Calculated properties

DFT-r2SCAN predicts that Y8SiTe3Se3 (R-3m) has a unit cell dimension a of 8.311 Å and a c of 20.97 Å.
DFT-PBEsol gives RuFeIr6 (P4/mmm) a unit cell dimension a of 3.791 Å and a c of 7.576 Å.
DFT-HSE06 predicts that monoclinic Mg$_{3}$Zn$_{3}$S$_{2}$Te$_{4}$ (#8) has a unit cell dimension a of 18.54 Å, a lattice constant b of 4.276 Å and a c of 8.609 Å.
DFT-r2SCAN predicts that Mo substituting for Zr in Sc2ZrN3 (P-3m1) (1 in 4) has a unit cell dimension a of 3.178 Å, a c of 7.814 Å, a ⟨d$_{NN}$⟩ (dopant site, 6-fold coordination) of 2.271 Å and a change in cell volume per atom of -1.780 %.